Al3B4N6P (#44) / RPBE / calculated band gap: 0.00 eV
In4AsN3 (P-43m), +1.5% uniaxial strain along [001] / PBEsol / calculated band gap: 0.00 eV
RbCaClI2 (P4/mmm), at 4 GPa / HSE06 / calculated band gap: 4.89 eV
InAlSc8N10 (#10), +4.5% biaxial strain in the (001) plane / HSE06 (remark: doubtful: the step to a band edge, which was taken from another method's bands, may not hold here) / calculated band gap: 1.20 eV